* CuAgSn in R-3m: PBEsol resistivity times mean free path, ρλ (in the basal plane) 10.32 10⁻¹⁶ Ω m², resistivity times mean free path, ρλ (along c) 21.00 10⁻¹⁶ Ω m², Poisson's ratio (Hill average) 0.375, longitudinal speed of sound in a polycrystal 3.794 km/s, transverse speed of sound in a polycrystal 1.696 km/s, elastic Debye temperature 214.3 K
* rock-salt CdSe, +2% biaxial strain parallel to (001): PBEsol resistivity times mean free path, ρλ (in the basal plane) 53.52 10⁻¹⁶ Ω m², resistivity times mean free path, ρλ (along c) 33.72 10⁻¹⁶ Ω m², energy relative to the unstrained cell 6.873 meV/atom, mean in-plane stress, positive in tension 2.404 GPa
* ordered Hf<sub>1.5</sub>Zr<sub>0.5</sub>Pd in P4mm, No. 99: PBEsol resistivity times mean free path, ρλ (in the basal plane) 11.87 10⁻¹⁶ Ω m², resistivity times mean free path, ρλ (along c) 15.19 10⁻¹⁶ Ω m², Poisson's ratio (Hill average) 0.317, longitudinal speed of sound in a polycrystal 4.291 km/s, transverse speed of sound in a polycrystal 2.221 km/s, elastic Debye temperature 277.6 K
* Ag4SnSb in P4mm: r²SCAN resistivity times mean free path, ρλ (in the basal plane) 12.08 10⁻¹⁶ Ω m², resistivity times mean free path, ρλ (along c) 20.85 10⁻¹⁶ Ω m², Poisson's ratio (Hill average) 0.404, longitudinal speed of sound in a polycrystal 3.324 km/s, transverse speed of sound in a polycrystal 1.337 km/s, elastic Debye temperature 163.9 K
* CaLa<sub>2</sub>SbN in P4/mmm, No. 123: PBEsol resistivity times mean free path, ρλ (in the basal plane) 14.50 10⁻¹⁶ Ω m², resistivity times mean free path, ρλ (along c) 13.73 10⁻¹⁶ Ω m², Poisson's ratio (Hill average) 0.257, longitudinal speed of sound in a polycrystal 4.624 km/s, transverse speed of sound in a polycrystal 2.644 km/s, elastic Debye temperature 302.0 K
* WMoRu in P4/nmm: PBEsol resistivity times mean free path, ρλ (in the basal plane) 8.826 10⁻¹⁶ Ω m², resistivity times mean free path, ρλ (along c) 19.23 10⁻¹⁶ Ω m², Poisson's ratio (Hill average) 0.355, longitudinal speed of sound in a polycrystal 5.366 km/s, transverse speed of sound in a polycrystal 2.547 km/s, elastic Debye temperature 345.3 K
* intermetallic La<sub>2</sub>AgAu in R-3m, No. 166: r²SCAN resistivity times mean free path, ρλ (in the basal plane) 15.69 10⁻¹⁶ Ω m², resistivity times mean free path, ρλ (along c) 10.12 10⁻¹⁶ Ω m²
* intermetallic Nb<sub>2</sub>TaMo<sub>2</sub> in I4/mmm, No. 139: PBEsol resistivity times mean free path, ρλ (in the basal plane) 5.714 10⁻¹⁶ Ω m², resistivity times mean free path, ρλ (along c) 7.196 10⁻¹⁶ Ω m², Poisson's ratio (Hill average) 0.340, longitudinal speed of sound in a polycrystal 5.439 km/s, transverse speed of sound in a polycrystal 2.678 km/s, elastic Debye temperature 351.2 K
* ordered Ba<sub>0.5</sub>Sr<sub>0.5</sub>Cu in P4/mmm, No. 123: r²SCAN resistivity times mean free path, ρλ (in the basal plane) 12.72 10⁻¹⁶ Ω m², resistivity times mean free path, ρλ (along c) 14.69 10⁻¹⁶ Ω m²
* rock-salt TiN, +1.2% biaxial strain parallel to (111): LDA resistivity times mean free path, ρλ (in the basal plane) 6.018 10⁻¹⁶ Ω m², resistivity times mean free path, ρλ (along c) 5.789 10⁻¹⁶ Ω m², energy relative to the unstrained cell 4.781 meV/atom, mean in-plane stress, positive in tension 7.184 GPa
* La<sub>2</sub>Pt<sub>2</sub>SbP in P3m1, No. 156: PBEsol resistivity times mean free path, ρλ (in the basal plane) 30.55 10⁻¹⁶ Ω m², resistivity times mean free path, ρλ (along c) 104.4 10⁻¹⁶ Ω m², Poisson's ratio (Hill average) 0.342, longitudinal speed of sound in a polycrystal 3.947 km/s, transverse speed of sound in a polycrystal 1.937 km/s, elastic Debye temperature 228.6 K
* intermetallic LiRu in P-6m2, No. 187: r²SCAN resistivity times mean free path, ρλ (in the basal plane) 3.668 10⁻¹⁶ Ω m², resistivity times mean free path, ρλ (along c) 784.7 10⁻¹⁶ Ω m²
* intermetallic HfZrZn in P6<sub>3</sub>/mmc, No. 194: PBEsol resistivity times mean free path, ρλ (in the basal plane) 12.58 10⁻¹⁶ Ω m², resistivity times mean free path, ρλ (along c) 9.146 10⁻¹⁶ Ω m², Poisson's ratio (Hill average) 0.331, longitudinal speed of sound in a polycrystal 4.143 km/s, transverse speed of sound in a polycrystal 2.084 km/s, elastic Debye temperature 260.9 K
* hafnium arsenide HfAs in P4/nmm, No. 129: r²SCAN (remark: doubtful) resistivity times mean free path, ρλ (in the basal plane) 9.890 10⁻¹⁶ Ω m², resistivity times mean free path, ρλ (along c) 9.843 10⁻¹⁶ Ω m²
* intermetallic InSn in P-6m2, No. 187: r²SCAN resistivity times mean free path, ρλ (in the basal plane) 7.076 10⁻¹⁶ Ω m², resistivity times mean free path, ρλ (along c) 7.082 10⁻¹⁶ Ω m²
* intermetallic HfZrLiZn in P4mm, No. 99: r²SCAN resistivity times mean free path, ρλ (in the basal plane) 12.56 10⁻¹⁶ Ω m², resistivity times mean free path, ρλ (along c) 11.29 10⁻¹⁶ Ω m²